Computed values

We ran r2SCAN+rVV10 on C15H13BrN2 (P-1) and found that its conduction-band effective mass at 10° from the c axis is 1.2 m₀, its electron m* at 26° relative to [01−1] is 3.8 m₀ and its me* (⊥ bc) is 49 m₀.